DFT results

1. (111)-oriented β-PbF₂ surface, reaction Pb(py)2* + 2 F* → Pb vacancy + PbF2(py)2(g) (py = pyridine) at a top Pb atom (originally bonded to 7 F), 1.35 nm² surface cell: RPBE//r2SCAN+rVV10 (remark: not checked against measurements; a state may be metastable; crowded by its periodic images; the vacancy's form may be peculiar to r2SCAN+rVV10) desorption energy of the etch product 0.66 eV
2. fluorinated rutile SnO₂(110) surface with F coverage of 9.3 nm⁻², reaction Sn(dmae)3* + F* → Sn vacancy + SnF(dmae)3(g) (dmae = 2-dimethylaminoethoxide) at a top Sn atom (originally bonded to 5 O and 1 F), 1.29 nm² surface cell: rev-vdW-DF2//r2SCAN+rVV10 (remark: not checked against measurements; a state may be metastable; crowded by its periodic images; sensitive to the slab's thickness) desorption energy of the etch product 3.41 eV
3. CuCl(110), reaction Cu(CF3COO)* → Cu vacancy + Cu(CF3COO)(g) at a top Cu atom (originally bonded to 3 Cl), 1.60 nm² cell: r2SCAN+rVV10 (remark: not checked against measurements; the whole slab distorted, so it may not be the real surface) desorption energy of the etch product 3.19 eV
4. (110) facet of NiF₂, reaction Ni(Me2amd)* + F* → Ni vacancy + NiF(Me2amd)(g) (Me2amd = N,N'-dimethylacetamidinate) at a top Ni atom (originally bonded to 5 F), 1.20 nm² surface cell: RPBE//r2SCAN+rVV10 (remark: not checked against measurements) desorption energy of the etch product 2.34 eV
5. glassy ZrF₄, reaction Zr(CO)* + 4 F* → Zr vacancy + ZrF4(CO)(g) at a top Zr atom (originally bonded to 6 F), 1.39 nm² surface cell: rev-vdW-DF2//r2SCAN+rVV10 (remark: not checked against measurements; one site of one small amorphous model) desorption energy of the etch product 2.37 eV
6. HfF₄(100) with one added HfF₄ unit, reaction HfI4* → HfI4(g) at the added Hf atom (originally bonded to 6 F), 1.52 nm² surface cell: ωB97M-V//r2SCAN+rVV10 (remark: not checked against measurements) desorption energy of the etch product 1.46 eV
7. (110) facet of CuBr, reaction Cu(py)* + Br* → Cu vacancy + CuBr(py)(g) (py = pyridine) at a top Cu atom (originally bonded to 3 Br), 1.78 nm² surface cell: RPBE//r2SCAN+rVV10 (remark: not checked against measurements; the whole slab distorted, so it may not be the real surface) desorption energy of the etch product 0.13 eV
8. YF3(010), reaction YBr3* → Y vacancy + YBr3(g) at a top Y atom (originally bonded to 8 F), 1.66 nm² cell: HSE06-D3(BJ)//r2SCAN+rVV10 (remark: not checked against measurements) desorption energy of the etch product 5.97 eV
9. α-AlF₃(011̄2) at the hexacoordinated surface site, reaction Al(CH3)* + 2 F* → Al vacancy + AlF2(CH3)(g) at a top Al atom (originally bonded to 6 F), 1.92 nm² surface cell: r2SCAN+rVV10 (remark: not checked against measurements) desorption energy of the etch product 5.36 eV
10. (001) facet of CuCl₂, reaction Cu(dmae)* + Cl* → Cu vacancy + CuCl(dmae)(g) (dmae = 2-dimethylaminoethoxide) at a top Cu atom (originally bonded to 4 Cl), 1.67 nm² surface cell: RPBE//r2SCAN+rVV10 (remark: not checked against measurements; a lower magnetic state may exist; its electronic state is in doubt) desorption energy of the etch product 0.56 eV
11. fluorinated (1̄11) surface of monoclinic ZrO₂ with 18.0 F atoms per nm², reaction Zr(HCOO)4* → Zr vacancy + Zr(HCOO)4(g) at a top Zr atom (originally bonded to 6 F; already out on the surface, 6.4 Å from its lattice site), 1.33 nm² supercell with the surface rebuilt: HSE06-D3(BJ)//r2SCAN+rVV10 (remark: not checked against measurements; the last uptake includes an O atom's return to its site; the surface has many rebuilt forms, and lower ones may exist; the surface is metastable, as it has a lower form) desorption energy of the etch product 4.25 eV
12. (111) facet of BaF₂, reaction Ba(py)* + 2 F* → Ba vacancy + BaF2(py)(g) (py = pyridine) at a top Ba atom (originally bonded to 7 F), 1.48 nm² surface cell: ωB97M-V//r2SCAN+rVV10 (remark: not checked against measurements) desorption energy of the etch product 6.00 eV
13. (001) facet of SnF₄, reaction Sn(dmae)* + 3 F* → Sn vacancy + SnF3(dmae)(g) (dmae = 2-dimethylaminoethoxide) at a top Sn atom (originally bonded to 6 F), 1.65 nm² surface cell: r2SCAN+rVV10 (remark: not checked against measurements) desorption energy of the etch product 5.11 eV
14. five-coordinate site of GaF₃(011̄2), reaction Ga(CF3COO)2* + F* → Ga vacancy + GaF(CF3COO)2(g) at a top Ga atom (originally bonded to 5 F), 2.01 nm² surface cell: RPBE//r2SCAN+rVV10 (remark: not checked against measurements; a state may be metastable) desorption energy of the etch product 1.50 eV
15. InF3(01-12), reaction In(dmae)* + 2 F* → In vacancy + InF2(dmae)(g) (dmae = 2-dimethylaminoethoxide) at a top In atom (originally bonded to 6 F), 1.17 nm² cell: rev-vdW-DF2//r2SCAN+rVV10 (remark: not checked against measurements) desorption energy of the etch product 4.28 eV
16. NiCl2(10-14) with one added NiCl2 unit, reaction Ni(OCH3)2* → Ni(OCH3)2(g) at the added Ni atom (originally bonded to 4 Cl), 1.44 nm² cell: r2SCAN+rVV10 (remark: not checked against measurements) desorption energy of the etch product 2.38 eV
17. (101̄4) facet of MnCl₂, reaction Mn(OiPr)2* → Mn vacancy + Mn(OiPr)2(g) at a top Mn atom (originally bonded to 5 Cl), 1.58 nm² surface cell: r2SCAN+rVV10 (remark: not checked against measurements) desorption energy of the etch product 3.52 eV
18. fluorinated bixbyite In₂O₃(111) with 3.4 F/nm², reaction In(tfac)* + 2 F* → In vacancy + InF2(tfac)(g) (tfac = trifluoroacetylacetonate) at a top In atom (originally bonded to 3 O and 3 F), 1.78 nm² surface cell: rev-vdW-DF2//r2SCAN+rVV10 (remark: not checked against measurements; a state may be metastable) desorption energy of the etch product 4.90 eV
19. fluorine-passivated α-Al₂O₃(0001) with 15.3 fluorine atoms per nm², reaction Al(SCH3)2* + F* → Al vacancy + AlF(SCH3)2(g) at a top Al atom (originally bonded to 3 O and 3 F), 1.37 nm² surface cell: HSE06-D3(BJ)//r2SCAN+rVV10 (remark: not checked against measurements; a state may be metastable) desorption energy of the etch product 2.88 eV
20. α-PdCl2(110), reaction Pd(N2H4)2* + 2 Cl* → Pd vacancy + PdCl2(N2H4)2(g) at a top Pd atom (originally bonded to 4 Cl), 1.55 nm² cell: HSE06-D3(BJ)//r2SCAN+rVV10 (remark: not checked against measurements) desorption energy of the etch product 4.00 eV
21. FeF3(01-12) at its fivefold site, reaction Fe(acac)2* + F* → Fe vacancy + FeF(acac)2(g) at a top Fe atom (originally bonded to 5 F), 1.33 nm² cell: r2SCAN+rVV10 (remark: not checked against measurements; a state may be metastable; crowded by its periodic images) desorption energy of the etch product 4.42 eV
22. (100) facet of LiF, reaction Li(OiPr)* → Li vacancy + Li(OiPr)(g) at a top Li atom (originally bonded to 5 F), 1.18 nm² surface cell: rev-vdW-DF2//r2SCAN+rVV10 (remark: not checked against measurements) desorption energy of the etch product 3.44 eV
23. (111) facet of CdF₂, reaction Cd(HCOO)2* → Cd vacancy + Cd(HCOO)2(g) at a top Cd atom (originally bonded to 7 F), 1.50 nm² surface cell: HSE06-D3(BJ)//r2SCAN+rVV10 (remark: not checked against measurements; a state may be metastable) desorption energy of the etch product 4.02 eV
24. (111) facet of SrF₂, reaction Sr(PMe3)* + 2 F* → Sr vacancy + SrF2(PMe3)(g) at a top Sr atom (originally bonded to 7 F), 1.29 nm² surface cell: HSE06-D3(BJ)//r2SCAN+rVV10 (remark: not checked against measurements) desorption energy of the etch product 6.56 eV